Computed values

crystal, space group, system, theory, remark, result
P on Si's site with added H near the interface of SiO2 on the polar faces of 4H-SiC, -, "0.8 Å into the 4H-SiC from interface 1, the Si face, (0001), of 4H-SiC against SiO2", r2SCAN, one site in one model; not checked against measurements, passivation energy E_pass vs. H2 molecules at EF = Ev + Eg/2 of 4H-SiC (exothermic if negative) -0.24 eV
rock-salt MgO with 4 Be for Mg in 16 formula units, -, "one quasi-random cell, (001) film clamped to the lattice of NbN, space group P1, pseudocubic axes a ≤ b", LDA, the same calculation in r2SCAN+rVV10 missed its lab check; the rock-salt cell is far from its ideal form; the film keeps a shear from its dopants' order; r2SCAN+rVV10 missed a lab check of how strain shifts anatase's soft mode, soft TO mode frequency for E ∥ a 195 1/cm; ω_soft (E ∥ b) 94 1/cm; frequency of the soft mode polarized along c 603 1/cm; soft-mode fraction of the ionic dielectric constant along a 0.08; soft-mode fraction of the ionic dielectric constant along c 0.05
amorphous SiO2 with 4.1 OH per nm², -, "C atom (in C12H28HfO4; bonded to H, O and 2 C; C-O 1.48 Å, C-C 1.51 Å) of reacted Hf(OiPr)4 (split into C9H21HfO3 (on O) and C3H7O (on Si)), coverage 0.34 per nm²", r²SCAN+rVV10, "one small patch, and a learned potential made the glass; the surface is metastable, as it has a lower form; other products may be lower", r(C-H) 1.09 Å; height z (z = 0 at the top heavy atom of the adsorbate-free surface) 0.9 Å
"h-La2O3(0001), bare", -, "etch step Cl2(g) → Cl (on 1 La) + Cl (on 2 La and 1 O) (Cl2 breaking its Cl-Cl bond), periodic slab with a lateral area of 1.20 nm²", rev-vdW-DF2//r²SCAN+rVV10, "not checked against measurements; the molecule's bond ends only stretched, and its full parting wasn't followed", energy change on forming the product from the separated reactants -1.06 eV
ZrB2 (zirconium diboride), "P6/mmm, no. 191", "AlB2-type phase, stretched in the [2-1-10] direction under uniaxial stress conditions", r2SCAN, -, "lowest phonon frequency at 7.5% tensile strain (small-supercell wavevectors, translational modes excluded, negative if imaginary) 5.49 THz; lowest phonon frequency at 10% tensile strain (small-supercell wavevectors, translational modes excluded, negative if imaginary) 5.10 THz"
amorphous InGaZnO4 with 6.9 OH/nm², -, "band of the bend of OH bonded to Ga (mixed with the bend of OH bonded to two Zn; one mode per cell) at the reacting site before the step O-H* + O-SiH2(NEt2)* → (O)2SiH2* + HNEt2 (earlier: SiH2(NEt2)2 binds at O-H and loses NEt2 as HNEt2), lateral cell size 1.2 nm²", PBEsol, "such values missed their lab check in r2SCAN+rVV10; one small patch, and a learned potential made the glass", harmonic vibrational wavenumber ν̃ 830 1/cm
monoclinic ZrO2, P21/c, "Au on Zr's site, charge +2, spin 1/2, about C1 symmetry, nucleus: Zr with 7 O at 2.03 to 2.28 Å, 2.17 Å from the atom with the most spin", PBEsol on HSE06 geometries, -, CQ(⁹¹Zr) -23.2 MHz; atomic spin population (Voronoi partitioning) -0.010 electrons
hydroxylated monoclinic HfO2(-111) surface bearing 2.3 terminal OH and 2.3 bridging OH per nm², -, "reaction O-H* + O-ZrCl3* → (O)2ZrCl2* + HCl (later ligand exchange; following O-H* + ZrCl4 → O-ZrCl3* + HCl; the grafted Zr is bonded to two O and one OH of the surface), periodic cell with a 1.31 nm² cross section", rev-vdW-DF2//r²SCAN+rVV10, r2SCAN+rVV10 missed its lab check on barriers; a lower path may exist, "Ea 1.49 eV; reverse activation energy relative to the adsorbed products 0.16 eV; largest energy rise from any state to any later state along the reaction coordinate, including product desorption 1.89 eV"
diamond-cubic Ge, Fd-3m, "Bi on Ge's site next to S on Ge's site, in its lowest form at each charge", DD-r²SCAN, -, E(+1/-1) - E_VBM 0.60 eV; ∂(ε(+1/-1) − E_VBM)/∂P 1 meV/GPa; d[EC − ε(+1/-1)]/dP 47 meV/GPa
one Si atom on free-standing graphene with a four-atom hole (one C and its three neighbours), -, at its landing spot on the sheet, HSE06-D3(BJ) on r²SCAN+rVV10 geometries, bonds of the sheet break open; the spin state depends on the k-mesh, M_tot (spin) 2 μ_B
the gas-phase protolysis SiBr(NH2)3 + NH3 → Si(NH2)4 + HBr, -, -, ωB97X-D3(BJ), -, "ΔSTS (298 K, 1 bar, singlet, step 1 of 2, vs. separated reactants) -159.1 J/(mol K); zero-point vibrational energy (ZPVE) of the transition state relative to the separated reactants for singlet step 1 of 2 15.2 kJ mol⁻¹"
p(2×2)-O on Ir(111) at a quarter monolayer in fcc hollows, -, "band of the C-C stretch of CH bonded to two C and Ru (the lower in wavenumber of 2 such; one mode per cell) at the reacting site after the step RuCp2 → Ru(C5H5)* + C5H5*, lateral cell size 1.0 nm²", PBEsol, not checked against measurements; the product may have lower forms, per-cell infrared absorption intensity for light polarized normal to the surface 4.3 km/mol
"OH-covered α-Al2O3(0001), 15.3 bridging OH per nm²", -, "recoil ejection of H from the surface, one trajectory with 5.321 eV imparted along the outward normal to the topmost atom, H, held to the surface by 1 H-O bond, 1.37 nm² surface cell at 0 K", r²SCAN molecular dynamics, -, maximum restoring force on the H atom 6.13 eV/Å; H rise at F_max 0.35 Å; exit angle relative to the surface normal as the hydrogen breaks free 24 deg; kinetic energy of the outgoing hydrogen atom transverse to the surface normal as it comes free 0.04 eV; kinetic energy of the substrate when H clears the surface 0.07 eV; largest slab-atom displacement at the moment the ejected H comes clear 0.19 Å
ordered Hf0.5Zr0.5O2, "Pc, no. 7", "N dopant on an O site, Hf2Zr2-coordinated O site (⟨d⟩ 2.19 Å), then after e⁻ capture a Hf2Zr2-coordinated O site (⟨d⟩ 2.19 Å), net magnetization 0 μB at charge +5, 1 μB at charge +4, charge +4 in a metastable form", DD-r²SCAN, it has rearranged away from the named sites; one charge is never the lowest (negative U); an unsure charge correction; a lower structure may be missing; such values missed their lab check, "reorganization energy in charge state +5, from the optimized geometry of charge state +4 1.40 eV; Huang-Rhys parameter for charge state +5, from the relaxed geometry of charge state +4 60; effective mode energy in charge state +5, one-dimensional +5/+4 configuration coordinate 20 meV; reorganization energy in charge state +4, from the optimized geometry of charge state +5 1.29 eV; Huang-Rhys parameter for charge state +4, from the relaxed geometry of charge state +5 52; effective mode energy in charge state +4, one-dimensional +5/+4 configuration coordinate 21 meV"
diamond cubic Si, Fd-3m, "Pt on Si's site next to S on Si's site, charge 0, spin 1, about C3v symmetry, nucleus: S with 3 Si at 2.32 Å and 1 Pt at 2.42 Å, part of the defect, 2.42 Å from the atom with the most spin", r²SCAN on HSE06 geometries, "the ground state is unsure; sensitive to the k-mesh; rough, as it's sensitive to the k-mesh; the isotropic part lacks core polarization", ³³S Fermi contact hyperfine coupling -4.30 MHz; ³³S axial hyperfine coupling constant b (where A∥ = a + 2b) -0.64 MHz
Al(CH3)3I adsorbed on Al-terminated D023-ZrAl3(110), -, -, r²SCAN+rVV10//rev-vdW-DF2, the same calculation in rev-vdW-DF2 missed its lab check; an adsorbate has partly split, "formation energy referenced to solid Al and gas-phase CH4, HI and H2 -0.45 eV"